Simulation summary

orthorhombic Ni2Si(101) surface (Pnma), outer planes as cut: Ni/Ni/Ni/Si at depths of 0.0/0.3/0.4/0.7 Å, axes: 5.0 × 3.7 × 7.0 Å; r²SCAN+rVV10//rev-vdW-DF2 (remark: not checked against measurements); surface energy (at mid-range chemical potentials): 3.2 J m-2
a free-standing (110) film of 8 cation layers cut from cubic (fluorite, Fm-3m) CeO2, with 2 × (O replaced by NH) on each face per 42 Å² cell; one-shot HSE06 on r²SCAN+rVV10 orbitals and geometries (remark: not checked against measurements); surface energy (mean of both faces, relative to the crystal and free NH3 and H2O at 0 K): 2.1 J m-2; energy relative to the bulk cubic (fluorite, Fm-3m) phase and free NH3 and H2O at 0 K: 692.2 meV per cation; ΔE per O → NH substitution vs. the bare slab (NH3 in, H2O out, negative if favorable): 1.258 eV
unsupported 8-cation-layer HfO2 (011) slab cleaved from the monoclinic P21/c phase, with 1 × (O replaced by 2 Cl) on each face per 37 Å² cell; PBEsol on r²SCAN+rVV10 geometries (remark: not checked against measurements); surface energy (mean of both faces, relative to the crystal and free HCl and H2O at 0 K): 0.5 J m-2; energy measured from bulk monoclinic (P21/c) and reservoirs of free HCl and H2O at 0 K: 151.9 meV per cation; substitution energy per O replaced with 2 Cl, relative to the clean slab, with HCl as reactant and H2O as by-product (negative if exothermic): -2.587 eV; absolute electrostatic potential energy difference between the vacuum regions on either side of the slab: 0.00 eV
Pbcn Hf0.5Zr0.5O2 (100) slab in vacuum (6 cation layers), indexed on a 4.9 × 5.7 × 5.2 Å cell, Hf and Zr in alternate planes, bare; HSE06 on r²SCAN+rVV10 geometries (remark: not checked against measurements); surface energy (mean of both faces): 1.9 J m-2; relative energy with the bulk monoclinic (P21/c) phase set to zero: 664.3 meV per cation; bulk energy of the parent phase with respect to monoclinic P21/c bulk: 84.1 meV per cation; absolute electrostatic potential energy difference between the vacuum regions on either side of the slab: 0.00 eV
slab model of the tetragonal ZrO2 (110) surface (P42/nmc, free-standing, 6 cation layers), indexed on a 3.6 × 3.6 × 5.2 Å cell, with 1 × (O replaced by 2 F) on each face per 26 Å² cell; PBEsol on r²SCAN+rVV10 geometries (remark: not checked against measurements; it may have no barrier to the lower form; only metastable); surface energy (mean of both faces, relative to the crystal and free HF and H2O at 0 K): 0.3 J m-2; energy measured from bulk monoclinic (P21/c) and reservoirs of free HF and H2O at 0 K: 170.2 meV per cation; substitution energy per O replaced with 2 F, relative to the clean slab, with HF as reactant and H2O as by-product (negative if exothermic): -2.464 eV; absolute electrostatic potential energy difference between the vacuum regions on either side of the slab: 0.04 eV
freestanding (101)-oriented rutile TiO2 (P42/mnm) film 6 cation layers thick, 2×1 cell, with 5 H2O taken up on each face per 50 Å² cell; r²SCAN+rVV10 (remark: this method missed its lab check); surface energy (mean of both faces, relative to the crystal and free H2O at 0 K): -0.5 J m-2; E_ads per H2O on the clean slab (negative if exothermic): -1.253 eV
substrate-free film of 26 cation planes cut parallel to (210) from a halite-type MgO crystal (Fm-3m), bare; one-shot HSE06 on r²SCAN+rVV10 orbitals and geometries (remark: not checked against measurements); surface energy (mean of both faces): 1.7 J m-2; energy relative to the bulk rock salt (Fm-3m) phase: 163.3 meV per cation